According to DFT-PBE, AlScCu2O4 (P-3m1) has a min. optical phonon freq. at Γ (imag. as negative) of 56.79 cm-1 and a ⟨ε∞⟩ of 5.713.

At the DFT-r2SCAN level, WNb3C2 (Cm) (uniaxially strained by -1% along [001]) shows a mean atomic volume of 13.6 A^3/atom.